Computed values

Hf8AlPb3 [P422] was studied in r2SCAN meta-GGA, where its ρ equals 12.80 g cm⁻³, its ⟨d_NN⟩ equals 2.854 Å, its unit-cell edge length a equals 6.908 Å, its c-axis lattice parameter equals 5.647 Å, its average distance between Pb and its 10 nearest neighbours equals 2.989 Å and its average distance between Al and its 10 nearest neighbours equals 2.860 Å.